First-principles data

Ti2GaCuO6 (No. 12) was studied in r2SCAN meta-GGA, where its density equals 4.26 g/cm3, its energy above the convex hull of competing phases equals 135 meV atom⁻¹ and its atomisation energy per atom equals 5.78 eV per atom.

Within r2SCAN meta-GGA, MoW2O7F2 (No. 5) is found to have a density of 6.03 g/cm3, an energy above the convex hull of competing phases of -10 meV atom⁻¹, an atomisation energy per atom of 5.99 eV per atom and an electronic density of states at the Fermi level N(EF) of 0.26 per eV per atom.

In the lab, LaGaO3 (perovskite, Pnma) shows a density of 7.208 g/cm³ (from unit-cell volume). rhombohedral LaGaO3 (R-3c) was studied in r2SCAN meta-GGA, where its density equals 7.23 g/cm3, its energy above the convex hull of competing phases equals -15 meV atom⁻¹ and its atomisation energy per atom equals 6.02 eV per atom.

Within r2SCAN meta-GGA, KLaW2O8 (I-4) is found to have a density of 6.29 g/cm3, an energy above the convex hull of competing phases of 16 meV atom⁻¹ and an atomisation energy per atom of 6.38 eV per atom.